We ran r²SCAN+U+rVV10 shifted to the HSE06 gap on VAlKCl6 in P-31c and found that its ordinary refractive index at 589 nm is 1.74 and its index of refraction along c at a wavelength of 589 nm is 1.70. When Mo2InScO8 in P-3m1 is calculated with r²SCAN+U, the nearest-neighbour Mo–O distance is 1.72 Å, the nearest-neighbour Sc–O distance is 2.09 Å and the nearest-neighbour In–O distance is 2.91 Å. When GaPt12Hf3 in P4/mmm is calculated with DFT (r2SCAN), the n(Ga 4p) per atom summed over filled states is 2.1 and the band center ε_4p − EF of occupied Ga states is -4.95 eV. When Ni2Cu in Immm is calculated with DFT (r2SCAN), the ΔHf is 0.06 eV atom⁻¹. We ran r²SCAN+U+rVV10 on C7H13FeNO9 in P-1 and found that its modulus of rigidity (G) is 12.4 GPa, its E is 32.0 GPa, its Poisson ratio is 0.30, its D_calc is 1.95 g/cm^3, its bulk modulus is 21.8 GPa and its universal elastic anisotropy index is 3.7. When AlZn2LaGe in P4/nmm is calculated with DFT (r2SCAN), the imaginary part of the dielectric constant due to interband transitions at 3 eV is 20 and the imaginary part of the dielectric constant due to interband transitions at 5 eV is 9.3. When CrCo3Se4 in P-43m is calculated with DFT (r2SCAN), the pressure derivative of the band gap is -38.3 meV/GPa, the theoretical slope of Eg versus the natural logarithm of volume is 1.35 eV, the theoretical change in the smallest direct energy gap per unit volumetric strain is 1.28 eV, the slope of ln(magnetic moment) vs. ln(volume) is 0.66 and the bulk modulus is 35.4 GPa. When S in Fddd is calculated with r²SCAN+rVV10, the nearest-neighbour spacing d(S–S) is 2.05 Å. When AlMoV6 in Amm2 is calculated with DFT (r2SCAN), the imaginary part of the dielectric constant due to interband transitions at 3 eV is 25 and the imaginary part of the dielectric constant due to interband transitions at 5 eV is 9.0. We ran r²SCAN+rVV10 on PaCu2K2Te4 in C2/m and found that its theoretical energy band gap is 0.53 eV. We ran r²SCAN+rVV10 on C6H3F3 in C2/c and found that its nearest-neighbour C–H distance is 1.08 Å and its nearest-neighbour C–F distance is 1.34 Å. We ran DFT (r2SCAN) on PbCuDy in P6_3/mmc and found that its ΔHf is -0.45 eV atom⁻¹. We ran DFT (r2SCAN) on RuBa2N3 in Cmce and found that its ΔHf is -0.53 eV atom⁻¹. We ran r²SCAN+rVV10 on Sr3BiAs in Pmmn and found that its C44 is 19.3 GPa, its C55 is 29.2 GPa and its C66 is 22.1 GPa. When CaInSb in I4/mmm is calculated with r²SCAN+rVV10, the volume-normalised absorption cross-section of a small spherical particle in water over 400–700 nm is 17 μm²/μm³ and the volume-normalised absorption cross-section of a small spherical particle in water over 700–1350 nm is 4.3 μm²/μm³. We ran DFT (r2SCAN) on Eu2Ni4GeSi3 in P4mm and found that its ρ × λ (worst axis) is 17.8 ×10⁻¹⁶ Ω m². We ran r²SCAN+rVV10 on NaCl-type GdSb and found that its n(Gd 5d) per atom summed over filled states is 2.0, its n(Gd 4f) per atom summed over filled states is 7.1, its band center ε_4f − EF of occupied Gd states is -5.56 eV, its n(Sb 5s) per atom summed over filled states is 1.5, its band center ε_5s − EF of occupied Sb states is -8.95 eV and its n(Sb 5p) per atom summed over filled states is 3.8. We ran r²SCAN+rVV10 on C11H17CoNO7S2 in C2/c and found that its magnitude of CQ(Co) is 156 MHz, its highest-frequency Co NQR line is 32.8 MHz, its principal component of the electric field gradient at the sulfur site is -20.3 ×10²¹ V/m², its ηQ(S) is 0.39, its magnitude of CQ(S) is 34.1 MHz and its highest-frequency S NQR line is 17.5 MHz. We ran DFT (r2SCAN) on AlAu in P2_1/m and found that its free-carrier plasma energy without interband screening is 6.43 eV, its lowest of the three principal unscreened plasma energies is 5.15 eV, its Q_LSP (−ε′/ε″) at 633 nm is 0.03, its percentage of solar radiation absorbed by an opaque slab is 36 %, its T_lum (film thickness 10 nm) is 18 % and its mean interband ε″ (800–2500 nm) is 20. We ran DFT (r2SCAN) on Al3Zn9Mo2 in P-3m1 and found that its Re(ε) at 633 nm is 11 and its ε2 at 633 nm is 12. When AuRhY2 in Amm2 is calculated with DFT (r2SCAN), the mean Bader atomic volume of yttrium is 15.8 Å3, the mean Bader atomic volume of rhodium is 28.5 Å3 and the mean Bader atomic volume of gold is 29.5 Å3. When TlCdCl2F in P21/m is calculated with r²SCAN + spin-orbit coupling, the spin-splitting energy ΔE (VB) is 0.00 meV, the spin-splitting parameter α of the valence band is 0.00 eV Å, the SOC-induced conduction-band spin splitting is 0.00 meV and the conduction-band spin-splitting coefficient α is 0.00 eV Å. We ran hybrid DFT (HSE06) on ClO2NbF6 in Pmmn and found that its theoretical energy band gap is 4.37 eV. When Hf5Sn3S in P63/mcm is calculated with DFT (r2SCAN), the imaginary part of the dielectric constant due to interband transitions at 3 eV is 14 and the imaginary part of the dielectric constant due to interband transitions at 5 eV is 12. When Sc4TcTl3 in P4/mmm is calculated with DFT (r2SCAN), the nearest-neighbour Sc–Tc distance is 2.81 Å and the nearest-neighbour Sc–Tl distance is 3.09 Å. We ran DFT (r2SCAN) on Zn2Rh3V in Cmmm and found that its CIELAB lightness is 82, its colour parameter a* is 0.00, its CIE b* is -4 and its metric chroma C*ab is 4. When AuNiLa in C2/m is calculated with DFT (r2SCAN), the imaginary part of the dielectric constant due to interband transitions at 3 eV is 11 and the imaginary part of the dielectric constant due to interband transitions at 5 eV is 7.1. When Rh3K8O8 in C2/m is calculated with DFT (r2SCAN), the ωp is 0.45 eV, the root-mean-square Fermi velocity is 0.48 ×10⁵ m/s, the product of electrical resistivity ρ and carrier mean free path λ is 123 ×10⁻¹⁶ Ω m², the lowest free-carrier plasma energy is 0.07 eV, the maximum plasma energy ħω_p is 0.76 eV and the ρλ product along the best axis is 44.8 ×10⁻¹⁶ Ω m². When MnN2Se2 in C2/m is calculated with r²SCAN+rVV10, the modulus of rigidity (G) is 11.0 GPa, the E is 27.0 GPa, the Poisson ratio is 0.23, the D_calc is 3.80 g/cm^3, the bulk modulus is 12.2 GPa and the universal elastic anisotropy index is 6.9. We ran DFT (r2SCAN) on Co3SiH in Pm-3m and found that its ΔHf is -0.12 eV atom⁻¹. We ran DFT (r2SCAN) on Al3Cu4 in R-3 and found that its mean interband ε″ (800–2500 nm) is 20. When C16H12BrClO2S in P-1 is calculated with r²SCAN+rVV10 shifted to the HSE06 gap, the principal index of refraction at λ = 589 nm with vibration direction 36° from c is 1.80, the refractive index at 589 nm for light polarized at 46° to a is 1.81 and the refractive index at 589 nm for light polarized at 45° to a is 2.00.